TiSiC₂ in Pmn2₁
functional: PET-OMAD-S (machine-learned potential)
energy of formation: -0.09 eV per atom

K₂AgSbO₄ in I4̄, in the K₂NaSbO₄ lattice
functional: r²SCAN
calculated band gap: 1.21 eV